First-principles data

According to HISS, interstitial-type H defect near the boundary of non-crystalline HfO2 on non-crystalline SiO2 (host a-HfO2, depth from interface 1: 0.8 Å, bonded neighbors: 1 O at q = +1, 2 Hf at q = -1) (remark: one site in one model; the same calculation in HSE06 missed its lab check) has a transition level above valence band of amorphous HfO2 (+1/-1) of 4.25 eV.
According to r2SCAN+rVV10 with HSE06 band edges, H at an interstitial site (H_i) in paraguanajuatite (bismuth selenide) (each chemical potential set to the energy per atom of the pure element) (remark: a lower state may be missing; not checked against measurements) has a formation energy with Fermi level in mid gap of 0.41 eV and a most stable charge with Fermi level in mid gap of 1 e.
According to rev-vdW-DF2, TaBr5 adsorbed on the CH3CH(CH2)CH3-precovered Al-terminated Al3Ta(110) surface (3.6 CH3CH(CH2)CH3/nm²) (in-plane cell area 1.4 nm²) (remark: a rough estimate, and no saddle; the path's top lies elsewhere) has an energy to press the molecule through the layer, relative to the gas of 1.04 eV.
According to rev-vdW-DF2, the formation of COOH* and H* from HCOOH* on the Mo(110) slab with EtCp preadsorbed at a surface density of 2.3 nm⁻² (in-plane cell area 1.75 nm²) (remark: this method missed its lab check on clean surfaces' barriers; the barrier may be far too high, as the path may not begin at the reactant's lowest pose; the clean surface's cell may differ in width) has an energy of the transition state less that on the clean surface, both relative to the gas of 0.19 eV.
At the r2SCAN ΔSCF on r2SCAN+rVV10 geometries level, an N atom (bonded to 2 C and Ta, and to Al of the surface; N-C 1.49 Å, N-Ta 2.22 Å, N-surface Al 1.99 Å) of intact adsorbed Ta(NMe2)5 on pristine (0001) facet of α-phase Al2O3 (surface coverage 0.73 nm⁻²) (remark: its lab check passed, but had no case like this; partly dissociated, with a bond stretched by over 18%; at best metastable, as a reacted form is lower) shows a core-level N 1s binding energy (from the vacuum level of the adsorbate-free surface, calibrated to one measured line) of 404.27 eV.
According to HSE06, Si on Al's site near the interface of amorphous Al2O3 on amorphous InGaZn4O7 (0.8 Å into the amorphous Al2O3 from interface 1, at a site bonded to 4 O) (remark: one site in one model; shallow levels aren't counted) has a stable charge across the gap of amorphous InGaZn4O7 of 1 e.
At the r2SCAN on HSE06 geometries level, substitutional Tc on the Zr site (Tc_Zr) in monoclinic zirconia in P2_1/c, monoclinic (charge -3, spin 1, about C1 symmetry, nucleus: O with 3 Zr at 2.06 to 2.16 Å, 2.96 Å from the atom with the most spin) (remark: this charge is never the stable one; the ground state is unsure) shows a quadrupole coupling eQVzz/h of ¹⁷O of -0.58 MHz and a net spin on the atom (in its Voronoi cell) of 0.038 electrons.
At the r2SCAN level, an O atom (bonded to 1 In and 3 Zn; 2.99 Å from the defect) at an O vacancy holding two H (charge 0; as two H on metals; the missing O was bonded to 2 In and 1 Zn; nearest metals Zn at 1.8 Å, In at 1.9 Å, In at 2.4 Å, In at 3.1 Å and Zn at 3.6 Å) in amorphous In-Zn mixed oxide with a molar In-to-Zn ratio of 1:2 (remark: such values missed their lab check; a learned potential made the glass) shows a quadrupole coupling C_Q of ¹⁷O of 2.90 MHz and a field-gradient asymmetry η of 0.48.
At the r2SCAN level, an O atom (bonded to 1 In and 2 Ga; 3.52 Å from the defect) at an O vacancy with one H 3.6 Å away (charge -1; as H on metal; the missing O was bonded to 2 In and 1 Zn; the metals nearest to the vacant site are Zn at 1.4 Å, Ga at 1.5 Å, In at 2.4 Å, Zn at 2.9 Å and Zn at 3.5 Å) in melt-quenched amorphous InGaZnO4 (quench rate 3 K/ps) (remark: not checked against measurements; a learned potential made the glass; metals trap two of the electrons, and in HSE06 such forms are almost never as stable as charge +1; without the cell's charged background, about 0.2 eV higher per unit of positive charge; with the core hole its sign may differ) shows an initial-state O 1s binding-energy shift (relative to its element's mean in the defect-free film) of -0.21 eV and an initial-state O 1s binding-energy shift (relative to the same atom without the defect) of 0.02 eV.
At the DD-r2SCAN + one-dimensional multiphonon theory with HSE06 coupling level, a C–Ge defect pair (C_Si–Ge_Si) in beta-silicon nitride in P6_3/m, hexagonal (spin magnetic moments of 1 and 0 μB in charge states -1 and -2, respectively) (remark: such values missed their lab check badly, and real capture can be far faster) shows a direct multiphonon capture cross-section at 300 K (electron capture at charge -1) of 3.4e-17 cm².
At the ωB97M-V//r2SCAN+rVV10 level, the reaction Al* + 3 F* + N2H4(g) → Al vacancy + AlF3(N2H4)(g) at a top Al atom (originally bonded to 6 F) on six-coordinate site of α-AlF3(01-12) (surface area of 1.92 nm² per cell) (remark: not checked against measurements) shows an overall reaction energy per atom removed of 3.71 eV.
According to RPBE on r2SCAN geometries, Li diffusing by the vacancy mechanism in V2AlC (vanadium aluminum carbide) in P6_3/mmc, hexagonal (replacing aluminum, with an aluminum-site vacancy as its partner) (remark: not checked against measurements) has a solute-vacancy binding energy (positive if they attract) of -0.11 eV.